DFT results

| Compound | Symmetry | System | Functional | Remark | Result |
|---|---|---|---|---|---|
| As1 Cd1 Ge1 P1 Sn1 | P1, #1 | positive charge carriers (holes) | r2SCAN with spin–orbit coupling | The undoped crystal's own electrons and holes change the coefficient by 10 μV/K or more up to 10²⁰ per cm³ at 300 K, up to 10²⁰ at 600 K and up to 10²⁰ at 900 K, and the second set's often at heavier doping and lower temperature too. Those values, of which some even have their sign reversed, hang on the overlap, and on giving electrons and holes the same relaxation time. r2SCAN can close a real gap. HSE06 gives these bands a gap of 0.04 eV | Seebeck coefficient S at T = 300 K and doping concentration 1e+18 cm⁻³ -23 μV K⁻¹; Seebeck coefficient S at T = 300 K and doping concentration 1e+19 cm⁻³ -17 μV K⁻¹; Seebeck coefficient S at T = 300 K and doping concentration 1e+20 cm⁻³ 36 μV K⁻¹; Seebeck coefficient S at T = 300 K and doping concentration 1e+21 cm⁻³ 33 μV K⁻¹ |
| YInO3 | P63cm | electrons | r2SCAN with spin–orbit coupling | - | Seebeck coefficient S at T = 300 K and doping concentration 1e+18 cm⁻³ -375 μV K⁻¹; Seebeck coefficient S at T = 300 K and doping concentration 1e+19 cm⁻³ -187 μV K⁻¹; Seebeck coefficient S at T = 300 K and doping concentration 1e+20 cm⁻³ -60 μV K⁻¹ |
| Ca3GeO | Pnma | holes | r2SCAN with spin–orbit coupling | The undoped crystal's own electrons and holes change the coefficient by 10 μV/K or more up to 10¹⁸ per cm³ at 600 K and up to 10¹⁹ at 900 K, and the second set's often at heavier doping and lower temperature too. Those values hang on the gap, and on giving electrons and holes the same relaxation time. r2SCAN usually makes a gap too narrow. HSE06 gives these bands a gap of 0.65 eV | Seebeck coefficient S at T = 300 K and doping concentration 1e+18 cm⁻³ 341 μV K⁻¹; Seebeck coefficient S at T = 300 K and doping concentration 1e+19 cm⁻³ 168 μV K⁻¹; Seebeck coefficient S at T = 300 K and doping concentration 1e+20 cm⁻³ 72 μV K⁻¹ |
| CaMgNiH4 | P213 | electrons | r2SCAN with spin–orbit coupling | - | Seebeck coefficient S at T = 300 K and doping concentration 1e+18 cm⁻³ -737 μV K⁻¹; Seebeck coefficient S at T = 300 K and doping concentration 1e+19 cm⁻³ -539 μV K⁻¹; Seebeck coefficient S at T = 300 K and doping concentration 1e+20 cm⁻³ -342 μV K⁻¹; Seebeck coefficient S at T = 300 K and doping concentration 1e+21 cm⁻³ -157 μV K⁻¹ |
| Be2(BO3)(OH)·H2O | P1, #1 | electron carriers | r2SCAN with spin–orbit coupling | - | Seebeck coefficient S at T = 300 K and doping concentration 1e+18 cm⁻³ -415 μV K⁻¹; Seebeck coefficient S at T = 300 K and doping concentration 1e+19 cm⁻³ -223 μV K⁻¹; Seebeck coefficient S at T = 300 K and doping concentration 1e+20 cm⁻³ -74 μV K⁻¹ |
| Be1 Na1 Sb1 | P6_3/mmc, #194 | positive charge carriers (holes) | r2SCAN with spin–orbit coupling | The undoped crystal's own electrons and holes change the coefficient by 10 μV/K or more up to 10¹⁸ per cm³ at 900 K, and the second set's often at heavier doping and lower temperature too. Those values hang on the gap, and on giving electrons and holes the same relaxation time. r2SCAN usually makes a gap too narrow. HSE06 gives these bands a gap of 1.28 eV | Seebeck coefficient S at T = 300 K and doping concentration 1e+18 cm⁻³ 417 μV K⁻¹; Seebeck coefficient S at T = 300 K and doping concentration 1e+19 cm⁻³ 227 μV K⁻¹; Seebeck coefficient S at T = 300 K and doping concentration 1e+20 cm⁻³ 85 μV K⁻¹; Seebeck coefficient S at T = 300 K and doping concentration 1e+21 cm⁻³ 28 μV K⁻¹ |
| Cs2PbCl6 | Fm-3m | electrons | HSE06 with spin–orbit coupling | - | Seebeck coefficient S at T = 300 K and doping concentration 1e+18 cm⁻³ -398 μV K⁻¹; Seebeck coefficient S at T = 300 K and doping concentration 1e+19 cm⁻³ -208 μV K⁻¹; Seebeck coefficient S at T = 300 K and doping concentration 1e+20 cm⁻³ -67 μV K⁻¹ |
| Sr2CdWO6 | P21/c | electrons | r2SCAN with spin–orbit coupling | - | Seebeck coefficient S at T = 300 K and doping concentration 1e+18 cm⁻³ -637 μV K⁻¹; Seebeck coefficient S at T = 300 K and doping concentration 1e+19 cm⁻³ -440 μV K⁻¹; Seebeck coefficient S at T = 300 K and doping concentration 1e+20 cm⁻³ -258 μV K⁻¹; Seebeck coefficient S at T = 300 K and doping concentration 1e+21 cm⁻³ -123 μV K⁻¹ |